Calculated properties

- baddeleyite-type HfO₂, carbon substitutional on oxygen (C_O), at the O site with 3 Hf neighbors (average distance 2.08 Å), spin moment 1 μB in the +3 charge state and 0 μB in the +2 charge state: DD-r2SCAN (remark: it has rearranged away from the named sites; one charge is never the lowest (negative U); the spin is unsure; the host also self-traps holes; such values missed their lab check) vertical emission energy for radiative hole capture at charge state +2 2.26 eV, vertical absorption energy for exciting a valence band electron to the defect at charge +3 4.65 eV
- diamond-cubic Ge in Fd-3m, N on Ge's site, net spin 1 μB at charge 0 and 0 μB at charge -1, in a metastable form at charge 0: r²SCAN (remark: such energies were too low in their lab check) Eem for electron capture at q = 0 (vertical, if radiative) 0.07 eV, vertical absorption energy for exciting a valence band electron to the defect at charge 0 0.37 eV
- alpha-quartz SiO₂, phosphorus substitutional on oxygen (P_O), spin state with total moment 1 μB for defect charge +2 and 2 μB for defect charge +1, metastable form of the defect at charge +1: r²SCAN (remark: it has rearranged away from the named sites; a lower electronic state was found; such energies were too low in their lab check) Eem for electron capture at q = +2 (vertical, if radiative) 2.10 eV, vertical absorption energy for exciting a valence band electron to the defect at charge +2 4.51 eV
- wurtzite GaN in P63mc, B on Ga's site next to a vacancy of Ga, net spin 1 μB at charge -2 and 0 μB at charge -3: DD-r2SCAN (remark: such values missed their lab check) Eem for electron capture at q = -2 (vertical, if radiative) 0.34 eV, E_opt (vertical), electron photoionization to the conduction band from charge -3 1.81 eV, vertical emission energy for radiative hole capture at charge state -3 1.88 eV, vertical absorption energy for exciting a valence band electron to the defect at charge -2 3.35 eV